Simulation summary

r2SCAN meta-GGA predicts that ordered PbTe0.25S0.5Se0.25 (Pmmm, No. 47) (remark: doubtful: the cell and its end members may not have kept one structure) has a ΔE_mix vs. Pmmm Pb4S3Se and Pmmm Pb4Te3Se of 42.96 meV/atom.